Simulation summary

Compound; Space group; System; Theory; Remark; Result
Mg3Cd4S6Se; Cm; Au-on-Cd substitution (Au_Cd) (site 1 of 4), substitution level 1/8; DFT-HSE06; -; "calculated largest spacing between adjacent energy levels near the Fermi level 1.492 eV; calculated energy separation between the highest filled and lowest empty states 0.625 eV; total magnetic moment per cell 1 μ_B; largest atomic spin magnetic moment 0.309 μ_B"
hcp Fe; P63/mmc; Sc substituting for Fe, 1 in 36; DFT-PBEsol; doubtful: it relaxed to a cell whose proportions differ from the given one's by over 8%; "density of states within about 0.4 eV of the Fermi energy 1.256 states/eV per atom; spin polarization near E_F -1.52 %; total magnetic moment per cell 2.689 μ_B; largest atomic spin magnetic moment 1.032 μ_B"
Cd4SnS3Te2; Cm; neutral Te vacancy (V_Te) (next to 3 Cd and 3 Sn), supercell of 30 atoms; DFT-r2SCAN; -; "average nearest-neighbor outward relaxation at the defect site -0.019 Å; maximum host-atom displacement 0.419 Å"
Rh2NiAl; Fm-3m; (110)-oriented surface, 10.4 Å slab; DFT-PBEsol; -; "density of states within about 0.2 eV of the Fermi energy 1.119 states/eV per atom; spin polarization near E_F -30.35 %; largest atomic spin magnetic moment 0.853 μ_B"